Calculated properties

PbTe3 (I4/mcm)
functional: r²SCAN+rVV10
ρ: 7.13 g/cm^3
energy relative to competing phases: 123 meV per atom
energy of cohesion: 2.78 eV/atom
DOS at E<sub>F</sub>: 0.67 per eV per atom

LaRhSi (I4<sub>1</sub>md, No. 109)
functional: r²SCAN
ρ: 6.86 g/cm^3
energy relative to competing phases: 62 meV per atom
energy of cohesion: 5.67 eV/atom
DOS at E<sub>F</sub>: 0.59 per eV per atom

Cs<sub>2</sub>Li<sub>3</sub>GaO<sub>4</sub> (Ibam, No. 72)
functional: r²SCAN
ρ: 4.70 g/cm^3
energy relative to competing phases: -26 meV per atom
energy of cohesion: 3.95 eV/atom

Hf2Nb3Ge4 (Pnma)
functional: r²SCAN
ρ: 9.87 g/cm^3
energy relative to competing phases: -50 meV per atom
energy of cohesion: 5.98 eV/atom
DOS at E<sub>F</sub>: 0.40 per eV per atom

K<sub>2</sub>C<sub>2</sub> (Immm, No. 71)
functional: r²SCAN+rVV10
ρ: 1.65 g/cm^3
energy of cohesion: 4.17 eV/atom
experiment: K2C2 (I41/acd): density = 1.62 g/cm³ (X-ray)

BaAg<sub>2</sub>SnS<sub>4</sub> (I222, No. 23)
functional: r²SCAN+rVV10
ρ: 5.04 g/cm^3
energy relative to competing phases: -30 meV per atom
energy of cohesion: 3.97 eV/atom
experiment: density = 4.994 g/cm³ (orthorhombic, directly measured density)

LiTe2O4Cl (P4/mmm)
functional: r²SCAN+rVV10
ρ: 5.37 g/cm^3
energy relative to competing phases: 83 meV per atom
energy of cohesion: 3.71 eV/atom

TiP<sub>2</sub> (I4/mcm, No. 140)
functional: r²SCAN
ρ: 4.03 g/cm^3
energy relative to competing phases: 37 meV per atom
energy of cohesion: 4.67 eV/atom
DOS at E<sub>F</sub>: 0.16 per eV per atom
experiment: TiP2 (phase not stated): density = 4.272 g/cm³ (X-ray)

Pt4BiAs4P2 (Cc)
functional: r²SCAN
ρ: 10.92 g/cm^3
energy of cohesion: 4.47 eV/atom
DOS at E<sub>F</sub>: 0.233 per eV per atom

YZrBi (P4/nmm, No. 129)
functional: PBE
ρ: 8.03 g/cm^3
energy relative to competing phases: 24 meV per atom
energy of cohesion: 4.89 eV/atom
DOS at E<sub>F</sub>: 0.93 per eV per atom

DyCu₂Si₂ (I4/mmm, no. 139)
functional: LDA
ρ: 7.78 g/cm^3
DOS at E<sub>F</sub>: 0.24 per eV per atom

Ra<sub>3</sub>Ga<sub>2</sub>O<sub>5</sub>Br<sub>2</sub> (I4/mmm, No. 139)
functional: r²SCAN+rVV10
ρ: 7.70 g/cm^3
energy relative to competing phases: 131 meV per atom
energy of cohesion: 4.77 eV/atom

CsTlSnCl<sub>6</sub> (F-43m, No. 216)
functional: r²SCAN+rVV10
ρ: 4.34 g/cm^3
energy relative to competing phases: 6 meV per atom
energy of cohesion: 3.20 eV/atom

double perovskite Pb<sub>2</sub>MgTeO<sub>6</sub> (R-3, No. 148)
functional: r²SCAN
ρ: 8.61 g/cm^3
energy relative to competing phases: 2 meV per atom
energy of cohesion: 4.28 eV/atom

Ba3Cu2Au2 (Immm)
functional: PBE
ρ: 7.20 g/cm^3
energy relative to competing phases: 20 meV per atom
energy of cohesion: 3.12 eV/atom
DOS at E<sub>F</sub>: 0.65 per eV per atom

CsK<sub>3</sub>F<sub>4</sub> (Pm-3m, No. 221)
functional: r²SCAN
ρ: 3.15 g/cm^3
energy of cohesion: 3.70 eV/atom